Simulation summary

crystal  symmetry  theory  bulk modulus K [GPa]
monoclinic HfV2O6  C2/m  r²SCAN+U  77